{"compound": "Ti3NbC2", "space_group": "No. 6", "method": "r2SCAN+SOC", "volume per atom [Å3/atom]": 13}
{"compound": "La3Y3Zn3AlSn2", "space_group": "Imm2", "method": "PBEsol", "remark": "without LO-TO splitting", "highest Γ-point phonon frequency [1/cm]": 235}
{"compound": "PtPd3Co4", "space_group": "No. 139", "method": "r2SCAN", "magnetization M [μ_B/atom]": 1.2}
{"compound": "Rb2CaThSe4", "space_group": "P2/m", "method": "PBEsol", "G_VRH [GPa]": 19.97, "polycrystalline Young's modulus (Hill) [GPa]": 50.21, "VRH Poisson's ratio": 0.257, "longitudinal sound velocity vl (polycrystalline) [km/s]": 3.494, "transverse acoustic velocity vT in polycrystalline form [km/s]": 1.997, "Debye temperature from elastic constants [K]": 209.3}
{"compound": "IrRuTiMg", "space_group": "No. 44", "method": "WC", "computed band gap Eg [eV]": 0.0}
{"compound": "TiZrNi", "space_group": "I4mm", "method": "PBEsol", "ρ0λ averaged over transport directions [10⁻¹⁶ Ω m²]": 10.79, "basal-plane ρλ [10⁻¹⁶ Ω m²]": 9.809, "(ρλ)_c [10⁻¹⁶ Ω m²]": 13.47, "VRH Poisson's ratio": 0.353, "longitudinal sound velocity vl (polycrystalline) [km/s]": 5.385, "transverse acoustic velocity vT in polycrystalline form [km/s]": 2.564}
{"compound": "ordered GaP0.5Sb0.5", "space_group": "No. 12", "method": "LDA", "softest optical mode frequency at q = 0 (negative if unstable) [1/cm]": 70.88}
{"compound": "PdCaF6", "space_group": "No. 225", "method": "DD-RSH-CAM", "computed band gap Eg [eV]": 9.0}
{"compound": "Ir3Cu3V2", "space_group": "No. 187", "method": "LDA (VWN)", "D(E) averaged from about 0.2 eV below to about 0.2 eV above EF [states/eV per atom]": 0.698}
{"compound": "Cu2CaSiS2Se2", "space_group": "No. 42", "method": "PBEsol", "remark": "doubtful: it relaxed to a cell whose proportions differ from the given one's by over 8%", "polarization-averaged long-wavelength refractive index": 2.763}
{"compound": "Ca2NI", "space_group": "No. 194", "system": "+3% biaxial strain in the (10-10) plane, other dimensions held", "method": "LDA", "energy difference ΔE with respect to the unstrained lattice [meV atom⁻¹]": 16.03, "mean in-plane stress (negative in compression) [GPa]": 3.701}
{"compound": "RhMnCaP2", "space_group": "No. 119", "system": "+1% uniaxial strain along [100], other dimensions held", "method": "HSE06", "softest optical mode frequency at q = 0 (negative if unstable) [1/cm]": 176.3}
{"compound": "Nb3Al", "space_group": "P4/mmm", "method": "HSE03", "volume per atom [Å3/atom]": 17}
{"compound": "Al2B3N5", "space_group": "No. 160", "method": "PBEsol", "remark": "doubtful", "lattice thermal conductivity parallel to c (300 K) [W m-1 K-1]": 42.09}
{"compound": "Cr2Ta2C3", "space_group": "C2/m", "system": "+2% biaxial strain in the (010) plane", "method": "r2SCAN", "unit-cell parameter a [Å]": 10.54, "b [Å]": 2.989, "length of lattice vector c [Å]": 5.251, "crystallographic density Dx [g/cc]": 10.69, "average nearest-neighbor distance [Å]": 2.040, "min. Cr–1NN distance [Å]": 1.969}
{"compound": "K2TaBiO6", "space_group": "Fm-3m", "method": "PBEsol", "ΔEf [eV atom⁻¹]": -1.9}
{"compound": "ordered Ba0.5Sr0.5CaOTe", "space_group": "No. 156", "method": "PBEsol", "conduction-band effective mass [m_0]": 0.34}
{"compound": "Mo3S5Te", "space_group": "No. 156", "method": "rVV10", "remark": "without LO-TO splitting", "highest Γ-point phonon frequency [1/cm]": 374}
{"compound": "Bi2InBaLi", "space_group": "No. 119", "method": "PBEsol", "ΔEf [eV atom⁻¹]": -0.6}
{"compound": "BiMgAu", "space_group": "No. 216", "system": "at 3 GPa", "method": "HSE03", "volume per atom [Å3/atom]": 24}
{"compound": "TaScMg2O6", "space_group": "No. 146", "method": "MACE-MPA-0 (machine-learned potential)", "bulk elastic modulus [GPa]": 157}
{"compound": "ZnPd5Al4", "space_group": "P4/mmm", "method": "PBEsol", "ΔEf [eV atom⁻¹]": -0.8}
{"compound": "Ga4BAs5", "space_group": "R3m", "system": "+1% uniaxial strain along [11-20], other dimensions held", "method": "HSE06", "computed min. direct gap [eV]": 0.571, "energy difference ΔE with respect to the unstrained lattice [meV atom⁻¹]": 0.980, "uniaxial stress σ (positive in tension) [GPa]": 1.478}
{"compound": "ZrLaGe", "space_group": "No. 129", "method": "HSE06", "softest optical mode frequency at q = 0 (negative if unstable) [1/cm]": 77.78}